DFT results

According to r2SCAN on HSE06 geometries, N on O's site next to a vacancy of O in θ-Al2O3 in C2/m (charge 0, spin 1/2, on the O site with 3 Al at a mean 1.83 Å and the O site with 4 Al at a mean 1.93 Å, about Cs symmetry, nucleus: O with 4 Al at 1.78 to 1.99 Å, 1.78 Å from the atom with the most spin) (remark: this charge is never the stable one) has a ¹⁷O NQCC of -0.99 MHz and an integrated spin magnetization in the atom's Voronoi volume of 0.021 electrons.